Computed values

CaNpF6 in #225 was studied in r2SCAN, where its ΔH_f equals -4.05 eV atom⁻¹.

VNi4Al in C2/m was studied in r2SCAN, where its ΔH_f equals -0.32 eV atom⁻¹.

RbKThBr6 in #163 was studied in r²SCAN+rVV10, where its ΔH_f equals -1.97 eV atom⁻¹.

CuAu5Zn4 in P4/mmm was studied in r2SCAN, where its ΔH_f equals -0.19 eV atom⁻¹.

KCdCo2Cl8 in #2 was studied in r²SCAN+U+rVV10, where its ΔH_f equals -1.17 eV atom⁻¹.

La2Ag6Al9 in #191 was studied in r2SCAN, where its ΔH_f equals -0.20 eV atom⁻¹.

Co3Mn3Ti2O16 in #8 was studied in r²SCAN+U, where its ΔH_f equals -1.78 eV atom⁻¹.

BaLaMgRuO6 in #82 was studied in r2SCAN, where its ΔH_f equals -2.65 eV atom⁻¹.

Within r²SCAN+rVV10, moschelite (HgI) in I4/mmm is found to have a ΔH_f of -0.29 eV atom⁻¹. As measured, it has a formation enthalpy of -28.88 kcal/mol for Hg2I2 (298 K).

Within r²SCAN+U, MnGaIrO6 in C2/c is found to have a ΔH_f of -1.44 eV atom⁻¹.

Within r²SCAN+U+rVV10, AgMnBr3 in #12 is found to have a ΔH_f of -0.90 eV atom⁻¹.

ScMnPt2 in #123 was studied in r2SCAN, where its ΔH_f equals -1.05 eV atom⁻¹.

Within r2SCAN, CaZrAs2 in #160 is found to have a ΔH_f of -1.32 eV atom⁻¹.

Within r2SCAN, gamma-Ag2WO4 in Fd-3m is found to have a ΔH_f of -1.39 eV atom⁻¹. Experiment gives Ag2WO4 (phase not stated) a formation enthalpy of -965.71 kJ/mol.

Within r2SCAN, TiCoCuZn in F-43m is found to have a ΔH_f of -0.21 eV atom⁻¹.

Within r2SCAN, Ca3Mg2In in Cmmm is found to have a ΔH_f of -0.27 eV atom⁻¹.